First-principles data

P on Si's site next to P on Si's site in alpha-quartz SiO2 (P3221) (charge +1, spin 1/2, about C1 symmetry) was studied in DD-PBE0 on HSE06 geometries (remark: this charge is never the stable one), where its net spin on all the O atoms equals 0.43 electrons, its net spin on all the P atoms equals 0.56 electrons and its net spin on all the Si atoms equals 0.01 electrons.